Calculated properties

Task: estimate the ωB97M-V//ωB97X-D3(BJ) result for the gas-phase dissociation YCl2(NEt2)⁺ → YCl(NEt2) + Cl⁺ (remark: not checked against measurements).
Answer: energy change on dissociation at 0 K 10.87 eV

Task: estimate the ωB97X-D3(BJ) result for the product complex of the gas-phase abstraction SiH2I2 + NH2 → SiHI2 + NH3 (doublet).
Answer: silicon–hydrogen distance for the bond that the reaction cleaves 2.94 Å, Mayer bond order (MBO) of the Si–H bond cleaved during the reaction 0.00, r(N–H) for the bond made in the reaction 1.02 Å and Mayer bond order of the N–H bond formed in the reaction 0.98

Q: What does PBEsol on r²SCAN+rVV10 geometries give for FE Hf0.5Zr0.5O2(111) (Pca2_1) between (111)-oriented rhodium plates with no voltage across them (6 cation planes thick, ordered alloy, fcc Rh strained to fit the film, abrupt single-domain model, polarization counted from cubic fluorite, with 1/2 O removed and 1/2 F added for each outermost cation at its top interface) (remark: not checked against measurements)?
A: The interface-averaged electron Schottky barrier in the up-polarized state minus that in the down-polarized state is 0.04 eV and the energy of the up-polarized state relative to the down-polarized state is 0.02 J m-2.

Task: estimate the r2SCAN result for O at the Ir(111)/TiN(111) coincidence interface with N-terminated TiN (one solute per 1.02 nm² of interface, lattice-matched at 16:13 surface cells with a 13.9° twist, mismatch strain of 0.8% and 0.8% taken up by TiN) (remark: not checked against measurements; an idealized interface, with no sites tried inside the TiN).
Answer: segregation energy at the most stable site, relative to a substitutional site in bulk Ir (negative = favorable segregation) -2.56 eV

Task: estimate the harmonic transition-state theory on RPBE//rev-vdW-DF2 result for the formation of CH3CHOH* and H* from CH3CH2OH* on the Rh(111) slab with EtCp preadsorbed at a surface density of 1.9 nm⁻² (periodic surface cell of 1.57 square nanometres) (remark: any barrier to entering the layer is left out).
Answer: log10 of the reactive uptake coefficient at 300 °C, excluding site blocking by the layer -9.8

Q: What does r2SCAN give for (21-31) twin in hcp Ru doped with S at the boundary (solute coverage of one atom per 0.93 nm²) (remark: this method missed its lab check)?
A: The segregation energy at the most stable site, relative to a substitutional site in bulk Ru (negative = favorable segregation) is -2.42 eV.

Q: What does binary-encounter-Bethe (BEB) theory on G0W0 levels//ωB97X-D3(BJ) give for gaseous CoCp(chd) (name: (1,3-cyclohexadiene)(cyclopentadienyl)cobalt) (remark: not checked against measurements)?
A: The total electron-impact ionization cross section Q_ion(50 eV) is 30.2 Å², the total electron-impact ionization cross section Q_ion(70 eV) is 32.2 Å², the total electron-impact ionization cross section Q_ion(100 eV) is 31.7 Å², the total electron-impact ionization cross section Q_ion(200 eV) is 25.9 Å², the total electron-impact ionization cross section Q_ion(500 eV) is 15.7 Å² and the total electron-impact ionization cross section Q_ion(1000 eV) is 9.65 Å².

Task: estimate the optB86b-vdW on r²SCAN geometries result for diffusion of interstitial sodium in molybdenum monophosphide (MoP) [P-6m2] (remark: not checked against measurements).
Answer: E_m (3D) 0.83 eV and formation energy of the highest transition state for Na migration, referenced to bulk Na 8.23 eV

Task: estimate the r²SCAN ΔSCF on r²SCAN+rVV10 geometries result for a C atom (in C6MoO5; bonded to Mo, and to 3 Al of the surface) of reacted Mo(CO)6 (split into C6MoO5 (on Al) and O (on Al)) on bare Al(111) (coverage 0.91 per nm²) (remark: its lab check passed, but had no case like this; other products may be lower).
Answer: BE(C 1s) relative to the Fermi edge with single-line experimental calibration 281.37 eV

Q: What does r²SCAN+rVV10 give for Zr(NEtMe)4 adsorbed on β-Si3N4(0001) with 6.0 OH and 6.0 NH per nm² (undissociated, 0.67 molecules/nm²) (remark: not checked against measurements; the surface is metastable, as it has a lower form; at best metastable, as a reacted form is lower in r2SCAN+rVV10)?
A: The adsorption energy E_ads (negative = exothermic) is -0.95 eV.

Task: estimate the r²SCAN+rVV10//rev-vdW-DF2 result for the reaction SiH3Cl* → SiH2Cl* + H* on Sc/Si-terminated ScSi(010) (axes c < a < b) (remark: the same calculation in rev-vdW-DF2 missed its lab check; a lower path, on which other bonds change too, may exist; it probably has a faster way to split; only an estimate, as no saddle converged).
Answer: forward barrier E_a,fwd, referenced to the adsorbed reactant 0.45 eV and TS energy vs. gas-phase reactant -0.85 eV

Task: estimate the PBE0-D3(BJ) on r²SCAN+rVV10 geometries result for the reaction W-O + NH3 → W-NH2 + H-O of one molecule with one W-O bond in WO3 in the amorphous state (single site chosen for a low-energy product: bond length 1.83 Å, W under attack with 6 O neighbors, departing O with 2 W neighbors and a bond angle of 112°) (remark: a learned potential made the glass; its cells are open ones, with large voids; the attacked bond doesn't fully break).
Answer: calculated band gap E_g at Γ for the transition structure 3.76 eV and calculated supercell band gap at Γ in the product state 3.74 eV